Simulation summary

Q: What does r²SCAN+rVV10 give for the etch step (*Si)SiF3 + HCl(g) → *SiH + SiClF3(g) (HCl breaking the last Si-Si back bond; once the site has reacted with 2 F2) on F-terminated Si(111) (one F per surface Si atom) (simulation cell of 1.15 nm²) (remark: an adsorbed atom starts beneath the surface)?
A: The vibrational zero-point correction to ΔE$_{ads}$ of the unreacted molecule is 0.03 eV.